Calculated properties

When MnO2 (phase not stated) is measured, the formation enthalpy is -124.5 kcal/mol (298 K, crystalline). Within r2SCAN+U, γ-MnO2 in C2/m is found to have an E_f of -1.83 eV/atom.